Computed values

compound & symmetry & case & functional & remark & result \\
\hline
LiNbO3-type MgTiO3 & #161 & Ti monovacancy, in the growth that favours it most & r2SCAN with HSE06 band edges & further charges may be stable & defect formation energy ΔHD,q (q = -2, EF = EV) 10.82 eV; defect formation energy ΔHD,q (q = -3, EF = EV) 12.39 eV; defect formation energy ΔHD,q (q = -4, EF = EV) 14.57 eV \\
LiAlGe & F-43m & Al on Ge's site, in the growth that favours it most & r2SCAN with HSE06 band edges & - & defect formation energy ΔHD,q (q = 0, EF = EV) 0.94 eV; defect formation energy ΔHD,q (q = -1, EF = EV) 0.95 eV \\
Ta2O5 & Cm & S on O's site, site 2a at 0.59 0 0.37, in the growth that favours it most & r2SCAN with HSE06 band edges & further charges may be stable & defect formation energy ΔHD,q (q = +4, EF = EV) -8.41 eV; defect formation energy ΔHD,q (q = +3, EF = EV) -5.94 eV; defect formation energy ΔHD,q (q = +2, EF = EV) -3.63 eV; defect formation energy ΔHD,q (q = +1, EF = EV) -1.36 eV; defect formation energy ΔHD,q (q = 0, EF = EV) 0.14 eV \\
monoclinic ZnSiO3 pyroxene & - & substitutional Cr on the Zn site, site 4e at 0 0.77 0.25, in the growth that favours it most & r2SCAN with HSE06 band edges & - & defect formation energy ΔHD,q (q = +4, EF = EV) -2.74 eV; defect formation energy ΔHD,q (q = +3, EF = EV) -3.47 eV; defect formation energy ΔHD,q (q = +2, EF = EV) -3.34 eV; defect formation energy ΔHD,q (q = +1, EF = EV) -2.22 eV; defect formation energy ΔHD,q (q = 0, EF = EV) 1.15 eV \\
enstatite (MgSiO3) & - & substitutional F on the O site, site 8c at 0.19 0.57 0.98, in the growth that favours it most & r2SCAN with HSE06 band edges & - & defect formation energy ΔHD,q (q = +1, EF = EV) -2.85 eV; defect formation energy ΔHD,q (q = 0, EF = EV) 2.92 eV; defect formation energy ΔHD,q (q = -1, EF = EV) 8.39 eV \\
Al2Si2O7 & #15 & Al monovacancy, in the growth that favours it most & r2SCAN with HSE06 band edges & - & defect formation energy ΔHD,q (q = +1, EF = EV) 4.92 eV; defect formation energy ΔHD,q (q = 0, EF = EV) 6.75 eV; defect formation energy ΔHD,q (q = -2, EF = EV) 10.80 eV; defect formation energy ΔHD,q (q = -3, EF = EV) 14.36 eV \\
SrCaO2 & #141 & Sr-on-Ca antisite, in the growth that favours it most & r2SCAN with HSE06 band edges & - & defect formation energy ΔHD,q (q = 0, EF = EV) -0.01 eV \\
CaLu2O4 & #62 & interstitial Ca, in the growth that favours it most & r2SCAN with HSE06 band edges & further charges may be stable & defect formation energy ΔHD,q (q = +2, EF = EV) -2.84 eV \\
chalcopyrite BeSnAs2 & #122 & interstitial H atom, in the growth that favours it most & r2SCAN with HSE06 band edges & - & defect formation energy ΔHD,q (q = +1, EF = EV) 1.31 eV; defect formation energy ΔHD,q (q = 0, EF = EV) 2.50 eV; defect formation energy ΔHD,q (q = -1, EF = EV) 2.98 eV \\
Zn3In2Se6 & #146 & substitutional Sn on the In site, site 3a at 0 0 0.5, in the growth that favours it most & r2SCAN+rVV10 with HSE06 band edges & further charges may be stable & defect formation energy ΔHD,q (q = +1, EF = EV) -0.57 eV; defect formation energy ΔHD,q (q = -1, EF = EV) 2.73 eV \\
SiO2 & #122 & O monovacancy, in the growth that favours it most & r2SCAN with HSE06 band edges & further charges may be stable & defect formation energy ΔHD,q (q = 0, EF = EV) 1.04 eV \\
Ag2GaAlSe4 & #82 & Ga-on-Ag antisite, site 2a at 0 0 0, in the growth that favours it most & r2SCAN+rVV10 with HSE06 band edges & further charges may be stable & defect formation energy ΔHD,q (q = +2, EF = EV) -0.52 eV; defect formation energy ΔHD,q (q = +1, EF = EV) 0.49 eV; defect formation energy ΔHD,q (q = 0, EF = EV) 1.59 eV \\